At the r2SCAN level, Be2CsH2P (Cmcm, orthorhombic) shows a Cs-site Vzz of -4.68 ×10²¹ V/m², an EFG asymmetry (Cs) of 0.90, a size of the Cs NMR quadrupolar coupling CQ of 0.388 MHz, a highest Cs NQR frequency of 0.076 MHz, a Be-site Vzz of -0.27 ×10²¹ V/m² and an EFG asymmetry (Be) of 0.47.
According to r2SCAN, MgCu2 (P63/mmc) has an average Bader volume of Mg of 6.2 Å^3 and an average Bader volume of Cu of 18.0 Å^3.
At the r2SCAN level, BiPd8Sr3 (R3m, rhombohedral) shows a shortest Pd–Pd distance of 2.73 Å, a closest Pd–Bi contact distance of 2.92 Å and a closest Sr–Pd contact distance of 3.13 Å.
According to r2SCAN, AuMgZn11 (C2/m, monoclinic) has an interband ε2 at 3 eV of 10 and an interband ε2 at 5 eV of 2.3.
According to r2SCAN, Zr2W4Al3C3 (C2/c) has a bulk modulus K of 204 GPa.
According to r2SCAN, S5SbSr2Zn (Cmc2_1, orthorhombic) has a cell volume per atom of 23.6 Å³ per atom.
According to r2SCAN, CuS4VZr (Imma, orthorhombic) has a density of states at the Fermi energy of 0.32 per eV per atom.
According to r2SCAN, IrPt5Zr2 (Pbam, orthorhombic) has a DOS at EF with SOC of 0.43 per eV per atom and a binding energy per atom relative to free atoms (SOC included) of 6.44 eV/atom.
At the r2SCAN+rVV10 level, Br4I2Rb2Te (I4/mmm, tetragonal) shows a closest Te–Br contact distance of 2.71 Å, a closest Te–I contact distance of 2.93 Å and a closest Rb–I contact distance of 3.86 Å.
According to r2SCAN shifted to the HSE06 gap, Cu2F8GdLi (I222, orthorhombic) has a refractive index extrapolated to infinite wavelength of 1.51, an electronic contribution to the dielectric constant of 2.29, a n(589 nm) of 1.52, a long-wavelength birefringence of 0.028, an optical birefringence at 589 nm of 0.029 and an Abbe number of 81.
At the r2SCAN level, Ga2Rh3Sc (Cmmm, orthorhombic) shows a bulk modulus K of 188 GPa.
According to r2SCAN+rVV10, BaGeLi2S3Te (Cm, monoclinic) has an electron effective mass of 0.45 m₀.
According to HSE06, Bi3Mg4Na (R-3m, rhombohedral) has a computed direct gap Eg^dir of 0.50 eV and a computed energy gap including spin-orbit interaction of 0.00 eV.
According to r2SCAN+rVV10, IrLa4RhTe2 (P2/m, monoclinic) has a DOS at EF with SOC of 0.67 per eV per atom.
At the r2SCAN+U level, Cs2O12TaU3 (C2/m, monoclinic) shows a closest Ta–O contact distance of 1.98 Å, a closest U–O contact distance of 2.05 Å and a closest Cs–O contact distance of 3.39 Å.
At the r2SCAN level, CaNi2Si4Y (Amm2, orthorhombic) shows a shear modulus of 67.4 GPa, a modulus of elasticity in tension of 169 GPa, a Poisson ratio of 0.25, a theoretical density of 4.54 g/cm3, a modulus of hydrostatic compression of 114 GPa and a Ranganathan–Ostoja-Starzewski anisotropy index of 0.27.